| Formula | Space group | System | Method | Remark | Result |
|---|---|---|---|---|---|
| Si3GeSn2 | P3m1 | Bi substituting for Sn (site 1 of 2), 25% Bi | DFT-LDA | - | density of electronic states g(E) within roughly 0.4 eV on either side of the Fermi level 0.255 states/eV per atom |
| Fe2PtPd | Pmmm | - | EAM (force field) | without LO-TO splitting | top zone-centre optical mode 244 cm-1 |
| Mo4S4SeTe3 | P3m1 | Br replacing Te (site 3 of 3), 1-in-9 replacement | rev-vdW-DF2 | - | lattice parameter along the a axis 3.308 angstrom; c lattice constant 26.12 angstrom; mean dopant-site bond length (CN = 3) 2.638 angstrom; change in average atomic volume -0.705 % |
| KO3Cl | Pnma | (100)-oriented surface, 20.7 Å thick | GGA-PBE | - | valence band maximum below the vacuum level 6.51 eV |
| cubic AlCs3F6 | - | (110)-oriented surface, 9.8 Å thick | SevenNet-l3i5 (machine-learned potential) | - | surface energy per unit area 0.30 J m-2 |
| CoAg | R-3m | (11-20) surface, 8.1 Å film | WC | - | net magnetization 0.88 Bohr magnetons per atom |
| ordered TaAs0.5P0.5 | P-6m2 | neutral vacant P site, relative to the pure elements, supercell of 36 atoms | GGA-PBEsol | - | defect formation energy 4.90 eV |
| InAu3 | I4/mmm | (100)-oriented surface, 8.3 Å thick | GGA-PBE | doubtful: it includes the strain energy of another functional's geometry | surface energy per unit area 0.70 J m-2 |